DFT results

Calculations on Ru_i in diamond cubic Si (charge -1, spin 1/2, about D2d symmetry, nucleus: Si with 4 Si at 2.31 to 2.35 Å, 4.75 Å from the atom with the most spin, mean of 4 alike) with hybrid DFT (HSE06) (remark: the isotropic part lacks core polarization) yield an eigenvalue of A(²⁹Si) closest to zero of 4.37 MHz, a middle principal silicon-29 HFC value by magnitude of 4.58 MHz and a largest-magnitude principal component of A(²⁹Si) of 4.62 MHz. Calculations on a Pca2_1 HfO2 (001) slab in vacuum (6 cation layers) (polar axis c, with 2 × (OH⁻ added on the positive face and H⁺ added on the negative face) per 26 Å² cell, faces named by its polarization as cut) with one-shot HSE06 on r²SCAN+rVV10 orbitals and geometries (remark: not checked against measurements) yield an E(parent bulk) − E(monoclinic P21/c bulk) of 71.9 meV per cation. Calculations on the gas-phase dissociative electron attachment e⁻ + FeCp2 → FeCp + Cp⁻ with PBE0-D3(BJ)//ωB97X-D3(BJ) (remark: not checked against measurements; a ground state's spin is unsure) yield an Eth (thermochemical, 0 K) of 2.13 eV. With ωB97X-D3(BJ), we obtain for gaseous ZnEtBr (name: bromo(ethyl)zinc) a ZPE correction of 1.797 eV.